DFT results

compound	case	theory	remark	result
a-Ga-Zn-O (cation ratio Ga:Zn = 5:1)	O atom (bonded to 3 Ga at 1.85 to 2.06 Å) (the lower in coupling of 2 such), no defects, quench #6	HSE06 on r²SCAN geometries	such values missed their lab check; a learned potential made the glass	C_Q(¹⁷O) 4.64 MHz
a-In-Zn-O (cation ratio In:Zn = 1:2)	O atom (bonded to 2 In and 2 Zn at 2.01 to 2.34 Å), no defects, quench #5	r²SCAN	such values missed their lab check; a learned potential made the glass	C_Q(¹⁷O) -3.76 MHz; quadrupolar asymmetry parameter η_Q 0.27
amorphous In-Ga-Zn oxide (In:Ga:Zn = 1:4:1)	O atom (bonded to 2 Ga and 1 Zn; 3.57 Å from the defect) at an O vacancy (charge +2; the missing O was bonded to 1 In, 2 Ga and 1 Zn; nearest metals Ga at 1.9 Å, Zn at 2.2 Å, In at 2.3 Å, Ga at 2.4 Å and Ga at 3.5 Å)	r²SCAN	such values missed their lab check; a learned potential made the glass; includes a lasting rearrangement of the glass	C_Q(¹⁷O) 3.89 MHz; quadrupolar asymmetry parameter η_Q 0.83
amorphous In-Ga-Zn-O (In:Ga:Zn = 1:2:1)	O atom (bonded to 1 In, 1 Ga and 2 Zn; 3.84 Å from the defect) at interstitial H (charge +1; as a hydroxyl; nearest metals Ga at 2.5 Å, Ga at 2.5 Å, Zn at 2.9 Å, In at 3.0 Å and In at 3.9 Å)	HSE06 on r²SCAN geometries	such values missed their lab check; a learned potential made the glass; the sign means little, as η is near 1	C_Q(¹⁷O) -3.64 MHz
amorphous In-Ga-Zn oxide (In:Ga:Zn = 2:1:3)	O atom (bonded to 1 In and 3 Zn; to 2 In and 2 Zn without the defect; 3.09 Å from the defect) at an O vacancy (charge 0; the missing O was bonded to 1 Ga and 3 Zn; nearest metals Ga at 1.6 Å, Zn at 1.7 Å, Zn at 1.9 Å, Zn at 2.4 Å and Zn at 3.4 Å)	LAK on r²SCAN geometries	such values missed their lab check; a learned potential made the glass	C_Q(¹⁷O) 2.06 MHz
amorphous In-Zn oxide (In:Zn = 5:1)	O atom (bonded to 2 In and 2 Zn; 3.60 Å from the defect) at interstitial H (charge -1; as a hydroxyl; nearest metals Zn at 2.5 Å, Zn at 2.6 Å, In at 2.7 Å, In at 2.7 Å and In at 2.8 Å)	r²SCAN	such values missed their lab check; a learned potential made the glass; it may ionize in a larger cell; metals trap two of the electrons, and in HSE06 such forms are almost never as stable as charge +1	C_Q(¹⁷O) -2.40 MHz; quadrupolar asymmetry parameter η_Q 0.37
amorphous In-Ga oxide (In:Ga = 2:1)	O atom (bonded to 2 In and 1 Ga; 3.16 Å from the defect) at interstitial H (charge +1; as a hydroxyl; nearest metals In at 2.5 Å, In at 2.6 Å, In at 2.8 Å, Ga at 2.9 Å and In at 3.0 Å)	LAK on r²SCAN geometries	such values missed their lab check; a learned potential made the glass; includes a lasting rearrangement of the glass	C_Q(¹⁷O) 2.91 MHz
amorphous In-Ga oxide (In:Ga = 3:1)	O atom (bonded to 2 In and 1 Ga; 3.31 Å from the defect) at an O vacancy with one H 3.2 Å away (charge -1; as H on metal; the missing O was bonded to 4 In; the metals nearest to the vacant site are In at 1.8 Å, In at 1.8 Å, In at 2.4 Å, In at 3.8 Å and In at 3.8 Å)	r²SCAN	such values missed their lab check; a learned potential made the glass; metals trap two of the electrons, and in HSE06 such forms are almost never as stable as charge +1	C_Q(¹⁷O) 5.40 MHz; quadrupolar asymmetry parameter η_Q 0.12